Simulation summary

Crystal  Space group  System  Functional  Remark  Substitution energy [eV]
NbSe2  P63/mmc  Ge substituting for Se (site 2 of 2), 1 in 32  TM  doubtful: it includes the strain energy of another functional's geometry  2.4
orthorhombic CuIrGeS4  #74  Al_Ge defect, 1 of 4 replaced  r²SCAN+rVV10  -  -1.5
orthorhombic Cs2GeAs2  #72  Se_As defect, 1 of 12 replaced  r2SCAN meta-GGA  -  -0.5
cubic V7Co  #229  Ti_V defect (next to 8 V), 1 of 28 replaced  HSE06 hybrid DFT  doubtful: it includes the strain energy of another functional's geometry  0.8
trigonal Au3In4Sb2  #156  Ni_Au defect (next to 7 In and 1 Sb), 1 of 12 replaced  DFT (PBEsol)  -  0.0
tetragonal SiS2  -  Cr_Si defect, 1 of 8 replaced  DFT-LDA  -  2.1
tetragonal perovskite SrHfO3  -  Rh_Sr defect, 1 of 6 replaced  vdW-DF-C09  doubtful: it includes the strain energy of another functional's geometry  9.5
hexagonal MoAl5  #182  W_Al defect (site 3 of 3), 1 of 30 replaced  HSE06 hybrid DFT  -  1.5
cubic Mn2Co21B6  #225  Cu_Co defect (3-fold site), 1 of 21 replaced  SOGGA11  doubtful: it includes the strain energy of another functional's geometry  0.6
Ba2Mg3In4Al  C222  Sn substituting for Mg (4-fold site), 1 in 9  DFT-LDA  doubtful: it includes the strain energy of another functional's geometry  -0.3
hexagonal perovskite Ba5Ta4O15  -  Hf_Ta defect (3-fold site), 1 of 4 replaced  optB86b-vdW  doubtful: it includes the strain energy of another functional's geometry  1.2
hexagonal VMo2CrN4  #187  W_Mo defect, 1 of 8 replaced  PET-MAD-S 1.6 (machine-learned potential)  -  0.4
Ga2Al3N5  Imm2  Sn substituting for Al (site 2 of 2), 1 in 15  DFT-LDA  doubtful: it includes the strain energy of another functional's geometry  5.4
tetragonal BeCdGeO4  #82  In_Ge defect, 1 of 5 replaced  optPBE-vdW  doubtful: it includes the strain energy of another functional's geometry  3.5
2H-CuAlO2  #194  Se_O defect, 1 of 16 replaced  MACE-MPA-0+D3(BJ) (machine-learned potential)  -  5.9
Ga7As2Sb5  Cm  Ge substituting for Sb (site 5 of 5), 1 in 15  GAM  doubtful: it includes the strain energy of another functional's geometry  0.7